Computed values

| formula | symmetry | case | method | remark | result |
|---|---|---|---|---|---|
| Pd2FeS2 | Ibam | - | HSE06 | - | density of states within about 0.4 eV of the Fermi level 0.260 states/eV per atom |
| ZrAgAl | P63/mmc | (11-20) surface, 6.8 Å film | r²SCAN+rVV10 | doubtful: it includes the strain energy of another functional's geometry | surface energy 1.83 J/m2 |
| AlB4N5 | Imm2 | point defect Al_B× (site 2 of 2), 50 atoms/cell | HSE06 | - | mean outward shift of the defect site's first shell of neighbours 0.192 Å; largest shift of a host atom 0.210 Å |
| stannite Cu2HgSiTe4 | I-42m | Sn substituting for Hg, 1 in 4 | HSE06 | - | computed gap between filled and empty levels 0.000 eV; largest spin moment on one atom 0.000 μB |